DFT results

Cs4HfZrI8Br4 [C2/m, monoclinic] | DFT (r2SCAN) (remark: doubtful: it includes the strain energy of another functional's geometry) | ΔH_mix relative to Cs4HfZrI12 (R-3m) and Cs4HfZrBr12 (R-3m) 4.198 meV atom⁻¹